Computed values

Q: What does r2SCAN meta-GGA give for Ru3Rh [P63/mmc]?
A: The room-temperature resistivity is 9.0 μΩ cm.

Q: What does DFT (PBEsol) give for SrLaAgSn [F-43m]?
A: The room-temperature resistivity is 33.9 μΩ cm.